First-principles data

| crystal | space group | case | theory | remark | κ_L reduction at 300 K [%] | additional thermal resistivity at 300 K [m K/kW] |
|---|---|---|---|---|---|---|
| wurtzite GaN | P63mc | Cr on Ga's site, charge +1, 2 unpaired electrons, no free-carrier scattering, 1e20 defects/cm³, averaged over directions | HSE06 (partly with r²SCAN force constants) + T-matrix and Boltzmann transport | the same calculation in r2SCAN missed its lab check on dopants that give free carriers; the defect's scattering is probably a little low; leaves out scattering by the defect's spin or reorientation; the change in the bonds probably reaches beyond the atoms calculated; from a small supercell, whose images affect the defect strongly | 20 | 1.0 |
| ZnInGaO4 (indium gallium zinc oxide) | R3m, No. 160 | indium-site beryllium, ordered model, q = -1, Be relaxed off-site, without phonon–carrier scattering, n_def = 1×10²⁰ cm⁻³, isotropic average | PBEsol (partly with r²SCAN force constants) + T-matrix and Boltzmann transport | the same calculation in r2SCAN missed its lab check on dopants that give free carriers; the defect's scattering is probably a little low; the real, disordered material conducts heat much less well; probably a little high, from the phonon mesh | 18 | 9.6 |
| 4H-silicon carbide | P63mc, No. 186 | silicon-site manganese, 4H structure, k site of the Si sublattice, defect charge +1, 2 unpaired spins, 1E20 defects/cm3, scattering by free electrons and holes omitted, mean over crystal directions | PBEsol (partly with r²SCAN force constants) + T-matrix and Boltzmann transport | the same calculation in r2SCAN missed its lab check on dopants that give free carriers; the defect's scattering is probably a little low; leaves out scattering by the defect's spin or reorientation; from a small supercell, whose images affect the defect strongly | 47 | 2.1 |
| cubic diamond (carbon) | - | lanthanum at a substitutional site, [defect] = 1×10²⁰ cm⁻³, q = -1, ignoring scattering from mobile carriers | PBEsol (partly with r²SCAN force constants) + T-matrix and Boltzmann transport | the same calculation in r2SCAN missed its lab check on dopants that give free carriers; from a small supercell, whose images affect the defect strongly | 84 | 2.2 |